First-principles data

r2SCAN with semicore states gives a Zn atom (bonded to 5 O at 1.99 to 2.35 Å) in a-InGaZnO4 model prepared by cooling at 270 K/ps (pristine, quenched model 5) (remark: such values missed their lab check; a learned potential made the glass) a ⁶⁷Zn C_Q of 23.3 MHz.